First-principles data

* reaction MoF6(g) + B2H6(g) → Mo(s) + 2 BF3(g) + 3 H2(g): ωB97M-V with measured sublimation enthalpies (remark: this method missed its lab check) enthalpy of reaction at 298 K -7.38 eV
* reaction Ru(C2H5)Cp(CO)2(g) + 2 CH3OH(g) → Ru(s) + 7/2 C2H4(g) + 2 HCHO(g) + 2 CO(g): ωB97M(2) with measured sublimation enthalpies (remark: the same calculation in ωB97M-V missed its lab check) enthalpy of reaction at 298 K 4.27 eV